Computed values

Task: estimate the r2SCAN molecular dynamics result for the recoil ejection of SiF from the surface of Si(100)-(2×1), with one H on each dimer atom, then modified (H replaced by F: 0.8 per nm²) (kick along the outward normal to the group SiF as a whole, which has 3 Si-Si bonds to the surface and whose Si lies 1.51 Å below the highest atom, 1.18 nm² cell at 0 K, one trajectory after a recoil of 8.685 eV).
Answer: magnetization integrated over the atomic spheres of the SiF at 103.3 fs 0.00 μ_B and magnetization integrated over the atomic spheres of the SiF at 131.8 fs 0.22 μ_B